Simulation summary

AsOF (Pna21) | HSE06+D3(BJ) | theoretical lowest direct bandgap 5.628 eV